Formula  Space group  System  expt.  Functional  Remark  Result
Al3O4F  Cmcm  -  -  PBE0  -  magnetic moment per atom 0.00 μB/atom
CaSb2O4  P42/mbc, No. 135  -  -  HSE  -  formation energy from the elements -1.82 eV/atom
LaZr3N5(130) slab  Cmcm, No. 63  -  -  r²SCAN  -  specific surface energy 1.26 J m-2
CaPbGeO4(100) slab  Pnma, No. 62  -  -  GGA-PBEsol  -  specific surface energy 0.35 J m-2
Ag2HgSnTeS3(110) slab  Cm, No. 8  -  -  HSE06, as a correction to r2SCAN+rVV10  from the mean of two faces 0.5 eV apart; a learned potential puts a cut that couldn't be used 0.06 J/m² lower  ionisation potential at the HSE06 level 5.59 eV; HSE06 electron affinity of the most stable surface 4.84 eV
Sr9Ir5O24  R-3c, No. 167  -  -  r²SCAN  -  V/N 13.8 Å3/atom
Ni3InSbS2(0001) slab  R-3m, No. 166  sites: 2  -  RPA, on RPBE's structures  -  CO adsorption energy E_ads calculated within the random-phase approximation (RPA) -0.20 eV
SrLaCuSe3  Pnma, No. 62  -  -  HSE  -  calculated Eg^dir 2.08 eV
Nb31VGe15B  Cm  -  -  r²SCAN  -  K0 189 GPa
Li2HfO3  Cmmm, No. 65  -  Li2HfO3 (monoclinic, C2/c): formation enthalpy = -1774 kJ/mol (298 K)  r²SCAN  -  formation energy from the elements -3.00 eV/atom
RuTaO5  Cc, No. 9  -  -  HSE  -  V/N 11.3 Å3/atom
Ta7S12  C2/m, No. 12  -  -  r2SCAN+rVV10  the magnetic order is undecided  largest atomic magnetic moment 0.44 Bohr magnetons; magnetic polarization J 0.00 T; abs((N_↑ − N_↓)/(N_↑ + N_↓)) at EF 0.00 %; energy gain of the FM state over the most stable alternative spin configuration 0.0 meV per magnetic atom
CuTiRuO6(100) slab  Pc, No. 7  -  -  r²SCAN  -  adsorption energy E_ads of F at the r2SCAN level 0.89 eV
Ca3BeV12O32  P1, No. 1  -  -  r2SCAN+U  -  V/N 13.3 Å3/atom
NaDyO2  C2/c, No. 15  -  -  HSE  4f levels left out  calculated Eg^dir 5.89 eV
Lu2ZnSe4  P63mc  -  -  r2SCAN+rVV10, harmonic  -  lowest optical phonon frequency ω_opt(Γ) in r2SCAN (< 0 if imaginary) 38 cm-1; highest Γ-point phonon frequency without LO-TO splitting (r2SCAN) 255 cm-1; minimum r2SCAN phonon frequency at cell-doubling zone-boundary points (negative if imaginary) 24 cm-1; frequency of the most unstable phonon mode from r2SCAN (negative, or 0 if all modes are stable) 0 cm-1; highest lattice vibrational frequency from the r2SCAN meta-GGA 257 cm-1; first moment of the normalized r2SCAN phonon density of states 133 cm-1
MoGeSi  Cmcm  (001) surface  -  r²SCAN  on (001), next to Mo and Si  dissociative chemisorption energy of H2 with fragments on neighbouring sites at the r²SCAN level -0.50 eV
MoO3  Pnma, No. 62  -  MoO3 (molybdite, Pnma): formation enthalpy = -745.2 kJ/mol, or -1.931 eV/atom (298 K)  r2SCAN+U  -  formation energy from the elements -1.85 eV/atom
Cu2SeI  R3m, No. 160  -  -  rev-vdW-DF2  -  formation energy from the elements -0.12 eV/atom
Ti3GeN2  P63/mmc  (10-11) surface  -  r²SCAN  -  specific surface energy 1.74 J m-2
NiWN2  P63/mmc, No. 194  V(N) (q = 0), N-rich regime  -  r²SCAN  -  E_f 2.09 eV
Al2Ge2O7  P-1, No. 2  -  -  HSE  -  calculated Eg^dir 5.35 eV
IrSbS  Pmn21, No. 31  -  IrSbS (tolovkite, P213): density = 10.5 g/cm³  r2SCAN+rVV10  -  D_calc 9.97 g cm⁻³; energy above the convex hull of competing phases 44 meV atom⁻¹; crystal binding energy relative to isolated atoms 5.05 eV/atom
Bi(SO3)F  P21/m, No. 11  -  -  r2SCAN+rVV10  -  conduction-band density of states effective mass 2.13 mₑ; valence-band DOS effective mass 3.87 mₑ; closest approach in energy of the next band to the lowest conduction band in the vicinity of the CBM 0.07 eV; smallest principal value of the conduction-band effective mass tensor 0.48 mₑ; largest principal value of the conduction-band effective mass tensor 2.83 mₑ; energy separation between the CBM and the opposite-spin conduction band edge 0.00 eV
Tl3In5(OH)16F8  P-1, No. 2  -  -  HSE06+D3  -  calculated SOC-corrected band gap 3.26 eV; D_calc 5.25 g cm⁻³; energy above the convex hull of competing phases 11 meV atom⁻¹
NbVO5  Pnma, No. 62  -  -  G0W0@r2SCAN  -  calculated G₀W₀ quasiparticle band gap 3.52 eV
Sr2Ca5Zn2As2Se6  P-3m1, No. 164  V(Se) (q = 0), Se-rich regime  -  r2SCAN+rVV10  -  E_f 5.20 eV
SrGeTe2  R-3m, No. 166  -  -  r2SCAN+rVV10  -  formation energy from the elements -0.93 eV/atom
Ni4Zn2AlGe  P4/mmm  (112) surface, no spin  -  r²SCAN  -  workfunction 4.86 eV
NaYMg2S4  P2/c  -  -  r²SCAN  -  V/N 19.9 Å3/atom
KTaSe3  Pnma  -  -  r²SCAN  -  D_calc 5.66 g cm⁻³; energy above the convex hull of competing phases 10 meV atom⁻¹; crystal binding energy relative to isolated atoms 4.38 eV/atom
Ta4Ni3P4  Pm  interstitial He  -  r²SCAN  -  total magnetic moment of the cell with one extra He atom relative to the pristine cell 0.00 Bohr magnetons